Task: estimate the r2SCAN result for La4FeOS6 (Cm).
Answer: u_rms(O) along a at 298 K 0.092 Å, square root of the b-axis mean-square displacement of O at 298 K 0.092 Å, rms displacement of O along c at 298 K 0.096 Å, u_rms(S) along a at 298 K 0.108 Å, square root of the b-axis mean-square displacement of S at 298 K 0.106 Å and rms displacement of S along c at 298 K 0.112 Å